Simulation summary

amorphous InGaZnO$_4$, O atom (of a hydroxyl; neighbours Ga at 1.95 Å (which has 4 O), Ga at 2.07 Å (5 O), In at 2.53 Å (6 O); H at 0.981 Å; 0.98 Å from the defect) at interstitial H (charge -1; as a hydroxyl; nearest metals Ga at 2.5 Å, Ga at 2.5 Å, Zn at 2.6 Å, Zn at 3.0 Å and In at 3.3 Å); r²SCAN ΔSCF (remark: a learned potential made the glass; it may ionize in a larger cell; metals trap two of the electrons, and in HSE06 such forms are almost never as stable as charge +1; includes a lasting rearrangement of the glass; without the cell's charged background, about 0.2 eV higher per unit of positive charge); ΔE$_B$(O 1s) with respect to the pristine-film O average 1.54 eV